We ran HSE06+SOC on Bi3ScS6 in R-3 and found that its undoped conductivity over relaxation time (900 K) is 0.00018 ×10¹⁸ per Ω m s. When Sr4RhTaO8 in Cmmm is calculated with r2SCAN meta-GGA, the static permittivity is 18.1.